{"formula": "monoclinic Ca₂ZrMoO₆", "sg": "No. 14", "xc": "r²SCAN+U", "rms vibrational amplitude of Ca in the a direction at 298 K [Å]": 0.082, "rms displacement u_rms of Ca along [010] at T = 298 K [Å]": 0.078, "square root of the c-axis mean-square displacement (MSD) of Ca at 298 K [Å]": 0.089, "rms vibrational amplitude of Zr in the a direction at 298 K [Å]": 0.060, "rms displacement u_rms of Zr along [010] at T = 298 K [Å]": 0.056, "square root of the c-axis mean-square displacement (MSD) of Zr at 298 K [Å]": 0.060}
{"formula": "monoclinic ordered AgGaSe₀.₅S₁.₅", "sg": "No. 5", "xc": "r²SCAN", "rms vibrational amplitude of Ag in the a direction at 298 K [Å]": 0.175, "rms displacement u_rms of Ag along [010] at T = 298 K [Å]": 0.180, "square root of the c-axis mean-square displacement (MSD) of Ag at 298 K [Å]": 0.158, "rms vibrational amplitude of Ga in the a direction at 298 K [Å]": 0.107, "rms displacement u_rms of Ga along [010] at T = 298 K [Å]": 0.108, "square root of the c-axis mean-square displacement (MSD) of Ga at 298 K [Å]": 0.108}
{"formula": "monoclinic Ge₂SiAs₃", "sg": "No. 12", "xc": "r²SCAN+rVV10", "rms vibrational amplitude of As in the a direction at 298 K [Å]": 0.117, "rms displacement u_rms of As along [010] at T = 298 K [Å]": 0.096, "square root of the c-axis mean-square displacement (MSD) of As at 298 K [Å]": 0.108}
{"formula": "monoclinic Rb₂MnP₂S₆", "sg": "No. 14", "xc": "r²SCAN+rVV10", "rms vibrational amplitude of Rb in the a direction at 298 K [Å]": 0.190, "rms displacement u_rms of Rb along [010] at T = 298 K [Å]": 0.174, "square root of the c-axis mean-square displacement (MSD) of Rb at 298 K [Å]": 0.161, "rms vibrational amplitude of Mn in the a direction at 298 K [Å]": 0.107, "rms displacement u_rms of Mn along [010] at T = 298 K [Å]": 0.162, "square root of the c-axis mean-square displacement (MSD) of Mn at 298 K [Å]": 0.138}
{"formula": "rhombohedral BiMg₂ZrO₆", "sg": "No. 146", "xc": "r²SCAN", "square root of the c-axis mean-square displacement (MSD) of Bi at 298 K [Å]": 0.066, "rms vibrational amplitude of bismuth in a direction perpendicular to c at 298 K [Å]": 0.061, "square root of the c-axis mean-square displacement (MSD) of Mg at 298 K [Å]": 0.078, "rms vibrational amplitude of magnesium in a direction perpendicular to c at 298 K [Å]": 0.071, "square root of the c-axis mean-square displacement (MSD) of Zr at 298 K [Å]": 0.065, "rms vibrational amplitude of zirconium in a direction perpendicular to c at 298 K [Å]": 0.059}
{"formula": "CoP", "sg": "Pnma", "xc": "r²SCAN", "rms vibrational amplitude of Co in the a direction at 298 K [Å]": 0.056, "rms displacement u_rms of Co along [010] at T = 298 K [Å]": 0.070, "square root of the c-axis mean-square displacement (MSD) of Co at 298 K [Å]": 0.061, "rms vibrational amplitude of P in the a direction at 298 K [Å]": 0.063, "rms displacement u_rms of P along [010] at T = 298 K [Å]": 0.061, "square root of the c-axis mean-square displacement (MSD) of P at 298 K [Å]": 0.060}
{"formula": "orthorhombic Na₂Mg₂RuH₈", "sg": "No. 55", "xc": "r²SCAN", "rms vibrational amplitude of Na in the a direction at 298 K [Å]": 0.121, "rms displacement u_rms of Na along [010] at T = 298 K [Å]": 0.117, "square root of the c-axis mean-square displacement (MSD) of Na at 298 K [Å]": 0.177, "rms vibrational amplitude of Mg in the a direction at 298 K [Å]": 0.111, "rms displacement u_rms of Mg along [010] at T = 298 K [Å]": 0.091, "square root of the c-axis mean-square displacement (MSD) of Mg at 298 K [Å]": 0.092}
{"formula": "monoclinic SrYCuS₃", "sg": "No. 11", "xc": "r²SCAN", "rms vibrational amplitude of Sr in the a direction at 298 K [Å]": 0.096, "rms displacement u_rms of Sr along [010] at T = 298 K [Å]": 0.085, "square root of the c-axis mean-square displacement (MSD) of Sr at 298 K [Å]": 0.102, "rms vibrational amplitude of Y in the a direction at 298 K [Å]": 0.084, "rms displacement u_rms of Y along [010] at T = 298 K [Å]": 0.075, "square root of the c-axis mean-square displacement (MSD) of Y at 298 K [Å]": 0.089}